According to PBE+D3(BJ), Fe3SeTe2 in P4mm (+3% uniaxial strain along [100]) has a magnetic moment per atom of 0.98 Bohr magnetons per atom.